Compound & Method & Remark & Result \\
\hline
F substituting for one Si atom at a depth of 4.5 Å in Mo/Si-terminated tetragonal MoSi$_2$(110) & rev-vdW-DF2 & this method missed its lab check on pure metals & E$_{sub}$ (F from HF(g) − ½H$_2$(g), Si to Si(s)) 3.29 eV \\
substitutional Ge at a top-layer Si site of the Si-terminated NbSi$_2$(10$\bar{1}$2) surface & BEEF-vdW on rescaled rev-vdW-DF2 geometries & the same calculation in rev-vdW-DF2 missed its lab check on pure metals & substitution energy of Ge for Si relative to bulk Ge and bulk Si -0.19 eV; E$_{segr}$ from a like site at 4.1 Å depth to this site (negative if exothermic) -0.68 eV \\